First-principles data

When tetragonal ScAuGaAl<sub>4</sub> (P4/mmm, tetragonal) is calculated with DFT-HSE06, the bulk modulus is 91 GPa. When monoclinic Cu<sub>2</sub>CdSiS<sub>4</sub> (Pc, monoclinic) is calculated with PET-OMat-S (machine-learned potential), the lowest optical phonon at the zone centre (negative if imaginary) is 52.96 cm⁻¹. We ran DFT-PBEsol on trigonal KGeSb (P3m1, trigonal) and found that its lowest optical phonon at the zone centre (negative if imaginary) is 87.34 cm⁻¹. When HfTi2CuAu2Al3 (Amm2) is calculated with SevenNet-0 (machine-learned potential), the lowest optical phonon at the zone centre (negative if imaginary) is 52.83 cm⁻¹. When Ca3Ag2Zn2P4 (P-3m1) is calculated with mBEEF, the calculated band gap is 0.00 eV. We ran r2SCAN+D3(BJ) on monoclinic HfSnPt<sub>2</sub>Se<sub>8</sub> (P2/m, monoclinic) (under uniaxial strain of -1.2% in the [100] direction) and found that its volume is 23.6 Å³ per atom. We ran DFT-r2SCAN on tetragonal ordered Li<sub>3</sub>Sb<sub>0.5</sub>As<sub>0.5</sub> (P4/nmm, tetragonal) (SL with (m, n) = (2, 2)) (remark: doubtful) and found that its lattice constant a is 4.462 Å. We ran DFT-r2SCAN on triclinic Cs<sub>6</sub>B<sub>2</sub>AsP<sub>3</sub> (P1, triclinic) and found that its calculated band gap is 2.07 eV.